Computed values

Cu2O (space group Pn-3m), Cl on O's site next to N on O's site, charge 0
functional: DFT-r2SCAN
Bader charge of Cu (one atom 3.3 Å from the defect's centre): 0.49 e
Bader charge of Cu (mean over 2 atoms 3.6 Å from the defect's centre): 0.50 e
Bader charge of Cu (mean over 2 atoms 3.9 Å from the defect's centre): 0.54 e
Bader charge of Cu (mean over 2 atoms 4.2 Å from the defect's centre): 0.57 e
Bader charge of Cu (one atom 4.5 Å from the defect's centre): 0.56 e
Bader charge of O (one atom 4.7 Å from the defect's centre): -1.10 e

amorphous In-Ga-Zn oxide (In:Ga:Zn = 1:4:1), O atom (neighbours Ga at 1.81 Å (which has 4 O), Zn at 1.88 Å (4 O), Zn at 2.05 Å (4 O); 2.63 Å from the defect) at an O vacancy (charge +2; the missing O was bonded to 2 In and 1 Ga; nearest metals In at 2.3 Å, Ga at 2.7 Å, In at 2.8 Å, Ga at 3.1 Å and Ga at 3.3 Å), 1 eV broadening, energy scale calibrated to ZnO's measured peak
functional: r2SCAN with a full core hole
remark: such values missed their lab check; a learned potential made the glass
onset of the O K-edge absorption (where the cross-section reaches 0.25 Mb): 531.57 eV
centroid of the O K-edge absorption (over 528 to 548 eV): 538.57 eV
peak energy of the O K-edge absorption (1st of 4 peaks): 534.4 eV
peak energy of the O K-edge absorption (2nd of 4 peaks): 537.6 eV
peak energy of the O K-edge absorption (3rd of 4 peaks): 544.1 eV
peak energy of the O K-edge absorption (4th of 4 peaks): 546.2 eV

aqueous conversion of [Hf(H3SiO4)(OH)2(H2O)3]⁺ (distorted octahedral, singlet, ligand bound by 1 O, protonated at O ×3) to [Hf(H3SiO4)(OH)2(H2O)4]⁺ (pentagonal bipyramidal, singlet, ligand bound by 1 O, protonated at O ×3), balanced by liquid water; ligand, in any protonation state: silicate
functional: r2SCAN-D4/SMD//B3LYP-D4 with no outer waters
remark: not checked against measurements
standard Gibbs energy change at 25 °C: 17.5 kJ/mol

Pd₂Si (space group P6̄2m), calcium diffusion via vacancies, Pd-substitutional, in a pair with V_Pd, rich limits at Δμi = 0 or zero vacancy formation energy, whichever is reached first, without other compounds
functional: RPBE on r2SCAN geometries
remark: the same calculation in r2SCAN missed its lab check; diffusion in real samples may be far faster
activation energy of diffusion with equilibrium vacancies (Pd-rich): 2.15 eV
activation energy of diffusion with equilibrium vacancies (Si-rich): 1.16 eV

V_O with 2 added H near the a-La₂O₃/a-SiO₂ interface, in the amorphous La₂O₃, 0.5 Å away from interface 1
functional: TASK
remark: one site in one model; a metastable level in HSE06; includes a wider rearrangement of the stack; the same calculation in HSE06 missed its lab check
transition level above valence band of amorphous La2O3 (+2/+1): 4.41 eV

RuSi (space group Pm-3m), Pt migration by the vacancy mechanism, on Si's site, paired with a vacancy of Si
functional: DFT-r2SCAN
remark: not checked against measurements
solute-vacancy binding energy (positive if they attract): -0.05 eV

monolayer SiGeSeTe in the SnS structure (Si, Se above, Ge, Te below), polar distortion along the in-plane diagonal, lattice fully optimized
functional: r2SCAN+rVV10
remark: not checked against measurements; the gap closes away from the polar form, so it's sensitive to the k-mesh
energy relative to the polar form: 74.93 meV per 4-atom cell

Al(acac)(CH₃)* on Rh(100), acac: acetylacetonate
functional: rev-vdW-DF2
net Bader charge on the adsorbate: 0.17 e
work function change on adsorption (one adsorbate per 1.16 nm²): -0.81 eV
highest harmonic wavenumber of the adsorbate: 3061 cm-1

non-crystalline Si₂N₂O, reaction Si-N + HCl → Si-Cl + H-N of one molecule with one Si-N bond, initial state with the molecule adjacent, representative 1.76 Å bond, attacked Si with 1 O + 3 N neighbours, leaving N with 3 Si neighbours at 134° and 139° to the bond
functional: r2SCAN+rVV10
remark: a learned potential made the glass
distance from the attacked Si to the leaving N: 1.84 Å
distance from the attacked Si to the molecule's Cl: 2.40 Å
distance from the molecule's Cl to the transferred H: 1.54 Å
distance from the leaving N to the transferred H: 2.66 Å

a bilayer of boron phosphide on MoSSe (Se-Mo-S from the bottom) in AbA Cb stacking, sites lettered from the bottom, anions in capitals, strained to a common lattice
functional: HSE06 on r2SCAN+rVV10 geometries
remark: not checked against measurements
valence band maximum relative to the vacuum above (at K): -5.507 eV
share of the valence band maximum on layer 1 from the bottom: 9 %
share of the valence band maximum on layer 2 from the bottom: 91 %
conduction band minimum relative to the vacuum above (at K): -4.145 eV
share of the conduction band minimum on layer 1 from the bottom: 23 %
share of the conduction band minimum on layer 2 from the bottom: 77 %

β-ZrF₄ (100) surface, ligand transfer F* + Al(CH3)3 → CH3* + AlF(CH3)2, which hands CH3 to a top Zr atom (originally bonded to 6 F), surface unit cell of 1.54 nm²
functional: RPBE//r2SCAN+rVV10
remark: not checked against measurements
energy of the most strongly bound state found (relative to the separated reactants): -0.29 eV
reaction energy (from the most strongly bound state found to the separated products): 0.74 eV

hydrogen-terminated silicon (110) with one Si-H bond per top-layer atom, etch step (*Si)(*SiH)2SiF + HF(g) + H2O(g) → (*Si)(*SiH)SiF2 + *SiH2 + H2O(g) (HF breaking the Si-Si chain bond, with H2O as the proton's relay), 1.25 nm² supercell
functional: HSE06-D3(BJ)//r2SCAN+rVV10
remark: its k-points omit Γ, so the gap may be too wide
theoretical gap of the thin slab with its surface states (before the step): 2.51 eV
highest occupied level of the slab (before the step, relative to vacuum): -5.69 eV
lowest unoccupied level of the slab (before the step, relative to vacuum): -3.18 eV
theoretical gap of the thin slab with its surface states (at the transition state): 2.24 eV
theoretical gap of the thin slab with its surface states (after the step, with any gaseous product gone): 2.49 eV
highest occupied level of the slab (after the step, with any gaseous product gone, relative to vacuum): -5.75 eV